DFT results

MoWSe₃Te [P3m1] was studied in rVV10, where its wavenumber of the lowest-lying optical phonon at the Brillouin zone centre (negative if imaginary) equals 21.89 cm-1.
CdAg2ZrS4 [I-4] was studied in DFT-r2SCAN, where its wavenumber of the lowest-lying optical phonon at the Brillouin zone centre (negative if imaginary) equals 29.01 cm-1.
SnSe₂O₆ [P2₁/c] was studied in SevenNet-l3i5 (machine-learned potential), where its wavenumber of the lowest-lying optical phonon at the Brillouin zone centre (negative if imaginary) equals 25.85 cm-1.
Within DFT-HSE06, Ti₂ScN₃ [P3̄m1] is found to have a wavenumber of the lowest-lying optical phonon at the Brillouin zone centre (negative if imaginary) of 182.3 cm-1.